Formula & Space group & System & Functional & Remark & Result \\
\hline
CuMg28MnO32 (copper magnesium manganese oxide) & P4/mmm, #123 & - & r2SCAN+U & - & K0 158 GPa \\
Cd14SnSe16 (cadmium tin selenide) & Pma2, #28 & Cu_{i} & r2SCAN+rVV10 & may include the filling of a band & binding energy of a single interstitial Cu atom -0.27 eV \\
TaBO4 & I41/amd, #141 & H_{i} & r²SCAN & - & V(host + one H atom) − V(host) 4.8 Å^3; M_tot(host cell + one H atom) − M_tot(host cell) 1 Bohr magnetons \\
Pm2Cd3F12 (promethium cadmium fluoride) & P-3, #147 & - & r2SCAN+rVV10 & 4f moments left out & magnetization M 0.00 Bohr magnetons per atom \\